With ωB97X-D3(BJ), we obtain for gaseous MeCp (name: methylcyclopentadienyl radical) a Hirshfeld charge of the CH₃ group of 0.06 e, a Hirshfeld partial charge on the carbon bearing no hydrogen of 0.03 e, a lowest net Hirshfeld charge on any CH fragment of -0.06 e, a most positive Hirshfeld fragment charge of any CH unit of 0.02 e, a spin population (Hirshfeld) of the CH₃ moiety of 0.08 and a Hirshfeld spin on the C not bound to H of 0.38.